La4CoCl5 (space group C2/m) / HSE / cell volume per atom 33 Å^3/atom
InGa7Te3Se5 (space group P3m1), neutral Te antisite on the Se site (TeSe) (site 1 of 5), 48 atoms per supercell, pure elements as reference / rev-vdW-DF2 / defect formation energy 0.4 eV
Hf2V2C3 (space group C2/m), (001) face, 5.0-Å-thick slab / GGA-PBEsol / density of states within about 0.2 eV of the Fermi energy 0.961 states/eV per atom
SnSi8C (space group R3m), (11-20) face, 3.8-Å-thick slab / HISS (remark: doubtful: it includes the strain energy of another functional's geometry) / surface energy 0.8 J/m²